wurtzite aluminum nitride, substitutional Mg impurity at the Al site neighboring a substitutional Hf impurity at the Al site, charge -1, spin 1/2, about Cs symmetry, nucleus: Al with 4 N at 1.89 to 1.93 Å, 2.98 Å from the atom with the most spin, mean of 2 alike by PBEsol on HSE06 geometries (remark: the isotropic part lacks core polarization) → isotropic ²⁷Al hyperfine coupling a 24.8 MHz, axial ²⁷Al hyperfine coupling b (A∥ = a + 2b) 6.80 MHz
α-Al2O3 (R-3c), Ca on Al's site next to Y on Al's site, charge 0, spin 1/2, about C1 symmetry, nucleus: Al with 6 O at 1.84 to 1.98 Å, 1.98 Å from the atom with the most spin by r²SCAN on HSE06 geometries (remark: the isotropic part lacks core polarization) → isotropic ²⁷Al hyperfine coupling a -12.2 MHz, axial ²⁷Al hyperfine coupling b (A∥ = a + 2b) 1.41 MHz